Computed values

surface reaction Ir(CH<sub>2</sub>CHCH<sub>2</sub>)(CO)<sub>3</sub>(a) → Ir(CH<sub>2</sub>CHCH<sub>2</sub>)(CO)<sub>2</sub>(a) + CO(a) over Si-terminated IrSi(011) (axes b < a < c) / RPBE//rev-vdW-DF2 (remark: the top lies below the separated reactants or products) / activation barrier relative to the adsorbed reactant -0.14 eV / transition-state energy referenced to the vapour-phase reactant -1.17 eV
the gas-phase dissociative ionization e⁻ + iPrNH2 → (CH3)2CNH2 + H⁺ + 2 e⁻, parent molecule: isopropylamine / PBE0-D3(BJ)//ωB97X-D3(BJ) / thermochemical reaction threshold ΔE(0 K) 17.24 eV
gaseous Ga(CF3)⁺, doublet, cation of: (trifluoromethyl)gallium / ωB97X-D3(BJ) / zero point energy (ZPE) 0.360 eV / lowest harmonic vibrational wavenumber 85 cm⁻¹ / highest harmonic frequency 1339 cm⁻¹
amorphous Al2O3 with 7.2 OH per nm², reaction OH* + PhCOOH → C7H5O2* + H2O (PhCOOH = benzoic acid), 1.11 nm² cell, gas at 10 Pa / transition-state theory on optB88-vdW//r2SCAN+rVV10 (remark: r2SCAN+rVV10 missed its lab check on sticking probabilities; a lower path may exist; an unconfirmed saddle; one patch of a glass that a learned potential made; the slab has a lower form; with estimated vibrations) / decadic logarithm of the reverse reaction rate constant, k in s⁻¹, at 250 °C 12.1 / log10 of the reaction probability at 250 °C 0.0
monoclinic HfO<sub>2</sub> (#14), As dopant on a Hf site (As<sub>Hf</sub>), charge-state-specific ground-state geometry / DD-r2SCAN (remark: not checked against measurements) / V<sub>rel</sub> (q = +1, E<sub>F</sub> = VBM) -4.4 Å^3 / relaxation volume for q = +1, E<sub>F</sub> at the CBM -3.1 Å^3 / gradient of formation energy against tensile biaxial strain, (001) plane, charge +1, p-type limit (E<sub>F</sub> at VBM) 262 meV/% / dE_f/dε (uniaxial stress ∥ [100], tensile ε > 0, q = +1, E<sub>F</sub> = E<sub>VBM</sub>) 73 meV/%
clean tungsten (110) surface, reaction MoCl5 → MoCl4* + Cl* at a full inhibitor layer of butylamine (bound by BuNH2 → C4H10N* + ½ H2; 6.1 per nm²), less one molecule per cell,, 1.48 nm² slab cell, gas phase at 10 Pa / transition-state theory on r2SCAN+rVV10 (remark: not checked against measurements; from a constrained structure, not a true saddle; other bonds change too; the adsorbed precursor is ionized, so this holds only at about one per cell; the inhibitors move aside, over an unknown barrier; the top may be a constrained point on the way into the layer; with estimated vibrations) / log10 of the net rate per site in s⁻¹ at 250 °C, for this reaction in the absence of competing ones 2.8 / log10 of the net rate per site in s⁻¹ at 400 °C, for this reaction in the absence of competing ones 4.0 / log10 of the net rate per site in s⁻¹ at 550 °C, for this reaction in the absence of competing ones 3.7
CsCl-type LuPd, r2SCAN lattice parameters and atomic positions / HSE06 + Boltzmann transport with a constant relaxation time (remark: the same calculation in r2SCAN missed its lab check on Hall coefficients for a constant mean free path) / ordinary R<sub>H</sub> at 295 K (low-field limit, negative if electron-like) -0.702 ×10⁻¹⁰ m³/C
atomic S adsorbed on amorphous SiO2 with 4.1 OH per nm², coverage 0.69 per nm² / r2SCAN+rVV10 (remark: one small patch, and a learned potential made the glass; the surface is metastable, as it has a lower form; a bond of the surface opens) / E<sub>def</sub>(surface) 4.46 eV / interaction energy (E<sub>int</sub>) of the distorted fragments, adsorbate and surface -6.05 eV / nonlocal dispersion component of E<sub>ads</sub> -0.13 eV / change in zero-point energy upon adsorption 0.06 eV / highest harmonic ν̃ of the adsorbate 855 cm⁻¹
aqueous NbO(OH)₂-ONbO(OH)₂ + HCl reaction (Nb–O cleavage, Nb₂O₅ cluster model), 3 further explicit waters, etchant at 1 mol/L, its parts already together, a path on which the metal first binds the new group / ωB97M-V/SMD//B3LYP-D4 (remark: this method missed its lab check; the change with temperature is unreliable; the metal has fewer neighbors than in many solids, so may react far more easily than its film; the metal may hold too few waters; ωB97M-V's barriers on metals are below measured ones; forms with a further bridge, which can be much lower, were left out) / activation free energy at 80 °C (largest rise from the reactants or any earlier minimum) 59.8 kJ mol⁻¹ / log10 of the reaction rate per bond in 1/s from the Eyring equation at 80 °C with the preassociated etchant complex at 1 M 4.0
a-InZnO (In:Zn = 5:1), In atom (bonded to 5 O; 3.72 Å from the defect) at an O vacancy (charge +2; the missing O was bonded to 1 In and 2 Zn; nearest metals In at 2.4 Å, Zn at 2.4 Å, Zn at 2.7 Å, In at 3.6 Å and In at 3.7 Å) / r²SCAN (remark: such values missed their lab check, which had only other elements; a learned potential made the glass) / ¹¹⁵In nuclear quadrupole coupling constant (C_Q) 228 MHz / η (EFG) 0.43
amorphous 10:1:1 indium-gallium-zinc oxide, Ga atom (neighbours O at 1.81, 1.85 and 1.91 Å; nearest metal In at 3.09 Å; 2.0 Å from the defect) with the most spin in its sphere at an O vacancy (charge +1; the missing O was bonded to 2 In and 1 Ga; nearest metals Ga at 2.0 Å, In at 2.3 Å, In at 2.7 Å, Zn at 3.6 Å and Ga at 3.8 Å) / r²SCAN (remark: a learned potential made the glass; this form is never the stable one in HSE06) / s-like net spin within the atom's PAW radius 0.091 electrons / on-site p spin magnetisation within the PAW radius 0.097 electrons / local d spin magnetization in the PAW sphere 0.007 electrons
1,3-butadiene adsorbed on bare Cu(111), coverage 1.14 per nm², intact / rev-vdW-DF2 (remark: the same calculation in r2SCAN+rVV10 missed its lab check) / energy of adsorption, negative when adsorption is favorable -0.77 eV